Computed values

* (0001) SnCa$_{3}$ surface [P6$_{3}$/mmc, no. 194], 11.1 Å thick film: hybrid DFT (HSE06) electron work function 3.14 eV